First-principles data

formula; theory; result
Ge hopping along O-Si⁴⁺-O at a Si(110)/SiO2 interface, model D (around 16: Si-O-Si 129° and 152°); r2SCAN (VASP, relaxed, cutoff ev: 600, force limit: 0.02, mesh: 3, spin orbit: False); formation energy (reference: atom in c-Si) 3.56 eV
Si migration along O-Si⁴⁺-O at a rough Si(001)/SiO₂ interface under +3.0% strain (around site 8, Si-O-Si angles 128° and 133°); r2SCAN (VASP, on a learned potential's structure); formation energy (reference: atom in c-Si) 2.32 eV
a-SiO₂ model B with B migrating along O-Si(IV)-O around site 1 (Si-O-Si = 117° and 130°); HSE06 hybrid DFT; "formation energy (reference: atom in c-Si) 3.02 eV; ΔE of the hop -0.160 eV; E_m 1.99 eV"